Computed values

r2SCANh gives Gd₂MgZrO₆ in P2₁/c a calculated bandgap energy of 5.88 eV.
r2SCAN gives Cu₄Si in I4/m a calculated bandgap energy of 0.00 eV.
r2SCAN+rVV10 predicts that Sn₃Ta₂NbS₆ in P6₃ has a calculated bandgap energy of 0.00 eV.
HSE06 gives Sn₁₂Ge₂IrTaO₃₂ in Fmmm a calculated bandgap energy of 1.12 eV.
r2SCANh gives thortveitite-type zinc pyrovanadate a calculated bandgap energy of 3.37 eV.
r2SCAN predicts that BaRhSi in P2₁3 has a calculated bandgap energy of 0.00 eV.
r2SCAN gives K₂Ni₉B₆ in R-3c a calculated bandgap energy of 0.00 eV.
r2SCAN gives RhIr3Si2 in P21/m a calculated bandgap energy of 0.00 eV.